Simulation summary

Formula	Case	Functional	Remark	¹⁷⁷Hf isotropic hyperfine parameter a_iso [MHz]	¹⁷⁷Hf dipolar HFC A_dip (A∥ = A_iso + 2A_dip) [MHz]
monoclinic HfO2	F_i-S_O associate, charge 0, spin 1/2, on the O site with 3 Hf at a mean 2.08 Å, about C1 symmetry, nucleus: Hf with 6 O at 2.12 to 2.31 Å, 1 F at 2.24 Å and 1 S at 2.45 Å, 2.45 Å from the atom with the most spin	r2SCAN on HSE06 geometries	this charge is never the stable one; the isotropic part lacks core polarization	13.8	2.18